Simulation summary

[PET-OMat-S (machine-learned potential)] monoclinic IrLi₂Na₂O₄ [C2/m, No. 12] (remark: without LO-TO splitting): maximum zone-center phonon frequency (no LO-TO splitting) = 578 cm-1
[r²SCAN] cubic MoNb₂Ni [Fm3̄m, No. 225] (remark: without LO-TO splitting): maximum zone-center phonon frequency (no LO-TO splitting) = 226 cm-1
[vdW-DF2] tetragonal Bi₅InSr₂ [I4/mmm, No. 139] (remark: without LO-TO splitting): maximum zone-center phonon frequency (no LO-TO splitting) = 95 cm-1
[PET-OMat-S (machine-learned potential)] monoclinic Cd₂MgTe₆Zn₃ [Cm, No. 8] (remark: without LO-TO splitting): maximum zone-center phonon frequency (no LO-TO splitting) = 257 cm-1
[rev-vdW-DF2] hexagonal AsBrSe [P6₃mc, No. 186] (remark: without LO-TO splitting): maximum zone-center phonon frequency (no LO-TO splitting) = 261 cm-1
[PET-OMat-S (machine-learned potential)] cubic BFe₆Hf₂ [Fm3̄m, No. 225] (remark: without LO-TO splitting): maximum zone-center phonon frequency (no LO-TO splitting) = 565 cm-1
[PBEsol] cubic AgCu₄Sn [F4̄3m, No. 216] (remark: without LO-TO splitting): maximum zone-center phonon frequency (no LO-TO splitting) = 319 cm-1
[EAM (force field)] monoclinic Al₇Co₂Cu₂ [C2/m, No. 12] (remark: doubtful: it relaxed to a cell whose proportions differ from the given one's by over 8%; without LO-TO splitting): maximum zone-center phonon frequency (no LO-TO splitting) = 332 cm-1